Simulation summary

β-Si<sub>3</sub>N<sub>4</sub>, C atom occupying a Si lattice site neighboring a P atom occupying a Si lattice site, q = -3, point group C1; HSE06 at r²SCAN's lattice (remark: the defect has a further local mode, which wasn't calculated; further local modes may be missing); smallest bond length r(P–N) at the defect centre: 1.527 angstrom; ⟨d(C–N)⟩ over 2 N neighbors of the defect C: 1.508 angstrom